Calculated properties

Task: estimate the HSE06 on r²SCAN+rVV10 geometries result for La-doped wurtzite Al<sub>0.75</sub>Sc<sub>0.25</sub>N with La on 8.33% of cation sites (-3% biaxially strained (0001) film, disorder represented by a single Al<sub>32</sub>Sc<sub>12</sub>La<sub>4</sub>N<sub>48</sub> SQS, concerted polarization flip through the flat-layered hexagonal structure).
Answer: calculated band gap (at the transition state) 2.62 eV